Calculated properties

| compound | space group | system | functional | result |
|---|---|---|---|---|
| Zn2SnSe4 (zinc tin selenide) | #82 | - | r2SCAN+rVV10 and r2SCAN | Froehlich coupling parameter of the electron polaron 0.383; e⁻ polaron binding energy 9.8 meV; electron polaron effective mass 0.16 m0; dimensionless Fröhlich hole–phonon coupling constant 0.734; hole-polaron binding energy E_b 19 meV; hole polaron effective mass 0.59 m0 |
| RbYTe2 (rubidium yttrium telluride) | #194 | for T = 300 K | r2SCAN+rVV10 | frequency at 50% cumulative lattice thermal conductivity 49 cm⁻¹; frequency at 90% cumulative lattice thermal conductivity 98 cm⁻¹ |
| MnNb4O12 (manganese niobium oxide) | #1 | - | r2SCAN+U | mean onsite force constant of the manganese atoms 457 N/m; mean onsite force constant of the niobium atoms 483 N/m; mean onsite force constant of the oxygen atoms 229 N/m |
| K2MnO4 (potassium manganese oxide) | #62 | - | r2SCAN+U | root-mean-square displacement of oxygen atoms along a at 298 K 0.157 angstrom; rms displacement u_rms of O along [010] at T = 298 K 0.177 angstrom; root-mean-square displacement of oxygen along the c axis at 298 K 0.171 angstrom |